Calculated properties

1. initially bare 4H-SiC(11-20), after adsorbing 3.7 HF per nm², reaction HF(g) → HF(surface, split or whole), 1.07 nm² cell: RPBE//r2SCAN+rVV10 (remark: r2SCAN+rVV10 missed its lab check on metals) mean reaction energy (from zero up to this coverage) -3.43 eV, mean reaction energy (from 0.9 per nm² up to this coverage) -3.48 eV
2. zircon-type HfSiO₄, Al_Si–P_Si center, charge -1, spin 1/2, about C1 symmetry, nucleus: O with 1 P at 1.60 Å and 2 Hf at 2.20 to 2.33 Å, 1.6 Å from the atom with the most spin: r2SCAN on HSE06 geometries (remark: this charge is never the stable one; in a test radical the isotropic part was over 25% off the all-electron value) isotropic ¹⁷O hyperfine coupling a -24.1 MHz, axial ¹⁷O hyperfine coupling b (A∥ = a + 2b) -4.38 MHz
3. reaction Ni(Me-amd)* → Ni* + Me-amd* on Si-terminated NiSi2(111) precovered with 5.2 CH3 per nm², 1.15 nm² cell, Me-amd: N,N'-dimethylacetamidinate: harmonic transition-state theory on rev-vdW-DF2 (remark: this method missed its lab check on clean surfaces' barriers; the barrier may be too high, as the path starts above the reactants' lowest state; the saddle has no imaginary mode on a rigid slab) log10 of the forward rate constant in s⁻¹ (200 °C) -2.5, log10 of the forward rate constant in s⁻¹ (300 °C) 0.2, log10 of the forward rate constant in s⁻¹ (400 °C) 2.1, log10 of the backward rate constant in s⁻¹ (300 °C, per site at unit coverages) 2.7
4. thermal ALD of Ni on Ni(111) from Ni(CH2CHCH2)Cp, then chd, doses: 10 Pa for 2 s then 100 Pa for 10 s, with 5 s purges, chd: 1,3-cyclohexadiene: a mean-field microkinetic model on r2SCAN+rVV10//rev-vdW-DF2 (worse than guessing on published processes) (remark: this model missed its lab check; the model has no sink for the precursor's carbon, so any that stays limits growth; no growth of Ni; that may be false, as this functional puts deposition too far uphill) net Ni growth per cycle (100 °C) 0.020 atoms/nm²